{"compound": "gas-phase dissociative attachment (e + Ru(C2H4)(CO)4 → C2H4 + Ru(CO)4⁻)", "method": "PBE0-D3(BJ)//ωB97X-D3(BJ)", "remark": "not checked against measurements", "thermodynamic threshold energy at 0 K [eV]": -0.69}
{"compound": "gas-phase electron-impact dissociative ionization e + SbH2(NCO) → SbH2⁺ + NCO + 2e", "method": "ωB97M-V//ωB97X-D3(BJ)", "remark": "not checked against measurements", "thermodynamic threshold energy at 0 K [eV]": 11.77}
{"compound": "the gas-phase dissociative ionization e⁻ + Mn(CO)3 → Mn(CO)2⁺ + CO + 2 e⁻", "method": "PBE0-D3(BJ)//ωB97X-D3(BJ)", "remark": "not checked against measurements", "thermodynamic threshold energy at 0 K [eV]": 7.61}
{"compound": "reaction CHF2CF2CHF2(g) + e⁻ → CHF2CFCHF2(g) + F⁻(g)", "system": "parent molecule: 1,1,2,2,3,3-hexafluoropropane", "method": "B2GP-PLYP-D3(BJ)//ωB97X-D3(BJ)", "remark": "not checked against measurements", "thermodynamic threshold energy at 0 K [eV]": 1.56}
{"compound": "the gas-phase dissociative ionization e⁻ + W(O)H → WH + O⁺ + 2 e⁻", "method": "ωB97M-V//ωB97X-D3(BJ)", "remark": "not checked against measurements", "thermodynamic threshold energy at 0 K [eV]": 20.89}
{"compound": "the gas-phase dissociative ionization e⁻ + GaH(OEt) → Ga(OEt) + H⁺ + 2 e⁻", "method": "B2GP-PLYP-D3(BJ)//ωB97X-D3(BJ)", "remark": "not checked against measurements", "thermodynamic threshold energy at 0 K [eV]": 14.57}
{"compound": "gas-phase electron-impact dissociative ionization ZnF + e⁻ → Zn⁺ + F + 2e⁻", "method": "r2SCAN-D4//ωB97X-D3(BJ)", "remark": "not checked against measurements", "thermodynamic threshold energy at 0 K [eV]": 12.55}
{"compound": "the gas-phase ion-pair formation e⁻ + IrMeF2 → IrF2⁻ + CH3⁺ + e⁻", "method": "r2SCAN-D4//ωB97X-D3(BJ)", "remark": "not checked against measurements", "thermodynamic threshold energy at 0 K [eV]": 10.14}
{"compound": "gas-phase ion-pair formation e⁻ + Ta(NtBu) → Ta⁻ + NtBu⁺ (rearranged) + e⁻", "method": "ωB97M-V//ωB97X-D3(BJ)", "remark": "not checked against measurements; unsure, as CCSD(T) disagrees; an atom's spin-orbit lowering may be too small", "thermodynamic threshold energy at 0 K [eV]": 11.73}
{"compound": "gas-phase dissociative ionization e⁻ + ScMe3 → ScMe2⁺ + CH3 + 2 e⁻", "method": "r2SCAN-D4//ωB97X-D3(BJ)", "remark": "not checked against measurements", "thermodynamic threshold energy at 0 K [eV]": 8.65}
{"compound": "the gas-phase dissociative ionization e⁻ + i-C3F7CN → CF3CFCN⁺ + CF3 + 2 e⁻", "system": "parent molecule: heptafluoroisobutyronitrile", "method": "PBE0-D3(BJ)//ωB97X-D3(BJ)", "thermodynamic threshold energy at 0 K [eV]": 13.44}
{"compound": "reaction ScCl3(g) + e⁻ → ScCl2(g) + Cl⁻(g)", "method": "ωB97M-V//ωB97X-D3(BJ)", "remark": "not checked against measurements; unsure, as CCSD(T) disagrees", "thermodynamic threshold energy at 0 K [eV]": 1.51}
{"compound": "gas-phase ion-pair formation e⁻ + Sn(vinyl)3 → Sn(vinyl)2⁺ + C2H3⁻ + e⁻", "method": "ωB97M-V//ωB97X-D3(BJ)", "remark": "not checked against measurements", "thermodynamic threshold energy at 0 K [eV]": 8.88}
{"compound": "dissociative electron attachment to gas-phase Ga(SiH3) giving Ga⁻ + SiH3", "method": "r2SCAN-D4//ωB97X-D3(BJ)", "remark": "not checked against measurements; an atom's spin-orbit lowering may be too small", "thermodynamic threshold energy at 0 K [eV]": 1.71}
{"compound": "gas-phase dissociative electron attachment e⁻ + MoCl2(OEt) → MoCl2⁻ + OEt", "method": "PBE0-D3(BJ)//ωB97X-D3(BJ)", "remark": "not checked against measurements; a structure keeps a stray imaginary mode", "thermodynamic threshold energy at 0 K [eV]": 1.35}
{"compound": "gas-phase dissociative attachment (e + BCl2(NCO) → NCO + BCl2⁻)", "method": "CCSD(T)//ωB97X-D3(BJ)", "remark": "not checked against measurements", "thermodynamic threshold energy at 0 K [eV]": 4.24}
{"compound": "the gas-phase dissociative electron attachment e⁻ + Si(OMe)3(OtBu) → Si(OMe)3⁻ + OtBu", "method": "B2GP-PLYP-D3(BJ)//ωB97X-D3(BJ)", "remark": "not checked against measurements", "thermodynamic threshold energy at 0 K [eV]": 4.15}
{"compound": "the gas-phase dissociative ionization e⁻ + PtI4 → PtI3 + I⁺ + 2 e⁻", "method": "PBE0-D3(BJ)//ωB97X-D3(BJ)", "remark": "not checked against measurements; includes a large, rough spin-orbit shift", "thermodynamic threshold energy at 0 K [eV]": 11.61}
{"compound": "the gas-phase ion-pair formation e⁻ + AlMe2(NH2) → AlMe2⁺ + NH2⁻ + e⁻", "method": "ωB97M-V//ωB97X-D3(BJ)", "remark": "not checked against measurements", "thermodynamic threshold energy at 0 K [eV]": 10.09}
{"compound": "gas-phase ion-pair formation e⁻ + Ru(cod)(CO)2 → Ru(cod)(CO)⁻ + CO⁺ + e⁻", "system": "cod: 1,5-cyclooctadiene", "method": "PBE0-D3(BJ)//ωB97X-D3(BJ)", "remark": "not checked against measurements", "thermodynamic threshold energy at 0 K [eV]": 14.98}
{"compound": "Br-loss channel forming SiH2Cl⁻ in DEA to gaseous SiH2ClBr", "method": "B2GP-PLYP-D3(BJ)//ωB97X-D3(BJ)", "remark": "not checked against measurements", "thermodynamic threshold energy at 0 K [eV]": 2.19}
{"compound": "gas-phase dissociative ionization e⁻ + SiF4(NMe3) → SiF3(NMe3) + F⁺ + 2 e⁻", "method": "B2GP-PLYP-D3(BJ)//ωB97X-D3(BJ)", "remark": "not checked against measurements", "thermodynamic threshold energy at 0 K [eV]": 24.10}
{"compound": "the gas-phase dissociative ionization e⁻ + Cu(C2H4) → Cu⁺ + C2H4 + 2 e⁻", "method": "r2SCAN-D4//ωB97X-D3(BJ)", "remark": "not checked against measurements", "thermodynamic threshold energy at 0 K [eV]": 8.73}
{"compound": "the gas-phase ion-pair formation e⁻ + Y(OH)2 → Y(OH)⁺ + OH⁻ + e⁻", "method": "B2GP-PLYP-D3(BJ)//ωB97X-D3(BJ)", "remark": "not checked against measurements", "thermodynamic threshold energy at 0 K [eV]": 9.32}
{"compound": "the gas-phase ion-pair formation e⁻ + SiMe3(dmae) → SiMe2(dmae)⁺ + CH3⁻ + e⁻", "system": "dmae: 2-dimethylaminoethoxo", "method": "ωB97M-V//ωB97X-D3(BJ)", "remark": "not checked against measurements", "thermodynamic threshold energy at 0 K [eV]": 7.66}
{"compound": "the gas-phase dissociative ionization e⁻ + SbH2(tBu) → SbH(tBu) + H⁺ + 2 e⁻", "method": "CCSD(T)//ωB97X-D3(BJ)", "remark": "not checked against measurements", "thermodynamic threshold energy at 0 K [eV]": 16.40}
{"compound": "the gas-phase dissociative electron attachment e⁻ + Sb(iPr)Cl2 → Sb(iPr)Cl⁻ + Cl", "method": "ωB97M-V//ωB97X-D3(BJ)", "remark": "not checked against measurements", "thermodynamic threshold energy at 0 K [eV]": 2.00}
{"compound": "dissociative electron attachment to gas-phase CF3CH2OCF2CHF2 forming CF3⁻ and CHF2CF2OCH2", "system": "parent molecule: 1,1,2,2-tetrafluoroethyl 2,2,2-trifluoroethyl ether", "method": "r2SCAN-D4//ωB97X-D3(BJ)", "remark": "not checked against measurements", "thermodynamic threshold energy at 0 K [eV]": 2.22}
{"compound": "O-loss channel forming SnBr⁻ in DEA to gaseous SnOBr", "method": "r2SCAN-D4//ωB97X-D3(BJ)", "remark": "not checked against measurements", "thermodynamic threshold energy at 0 K [eV]": 2.06}
{"compound": "Br⁻ + SbF2⁺ ion-pair channel of gas-phase SbF2Br under electron impact", "method": "ωB97M-V//ωB97X-D3(BJ)", "remark": "not checked against measurements", "thermodynamic threshold energy at 0 K [eV]": 8.35}
{"compound": "the gas-phase dissociative electron attachment e⁻ + SiH3Cl → SiH2Cl⁻ + H", "method": "B2GP-PLYP-D3(BJ)//ωB97X-D3(BJ)", "remark": "not checked against measurements", "thermodynamic threshold energy at 0 K [eV]": 2.07}
{"compound": "SnF(OH)2⁺ + F + 2e⁻ channel in electron ionization of gaseous SnF2(OH)2", "method": "CCSD(T)//ωB97X-D3(BJ)", "remark": "not checked against measurements", "thermodynamic threshold energy at 0 K [eV]": 13.49}